| compound | functional | nearest-neighbour distance to Cu at the preferred adsorption site [Å] | elevation above the unadsorbed surface's outermost atom at the energetically lowest site [Å] | QTAIM (Bader) charge at the minimum-energy site [e] | absolute value of the Hirshfeld-projected spin moment on the adatom, most stable site [μ_B] | energy of the hcp hollow relative to the fcc hollow [eV] |
|---|---|---|---|---|---|---|
| a single Mo adatom on Cu(111) | r2SCAN+rVV10 | 2.57 | 2.09 | 0.40 | 4.28 | 0.011 |